DFT results

Compound  Symmetry  System  Method  Remark  Result
wurtzite GaN  P63mc  Mg on Ga's site next to Zn on Ga's site, charge 0, spin 1, about Cs symmetry, nucleus: Ga with 4 N at 1.92 to 1.95 Å, 1.92 Å from the atom with the most spin, mean of 2 alike  PBEsol on HSE06 geometries  probably depends on the cell's size; not a gapped ground state in this method  ⁶⁹Ga quadrupolar coupling constant C$_Q$ 5.30 MHz; integrated spin magnetization in the atom's Voronoi volume 0.000 electrons
monoclinic gallium oxide  -  Ga-site Rh, charge +1, spin 1/2, on the Ga site with 6 O at a mean 2.00 Å, about Cs symmetry, nucleus: Ga with 4 O at 1.82 to 1.88 Å, 3.36 Å from the atom with the most spin, mean of 2 alike  HSE06  the sign means little, as η is near 1  ⁶⁹Ga quadrupolar coupling constant C$_Q$ 22.1 MHz; η$_Q$ 0.95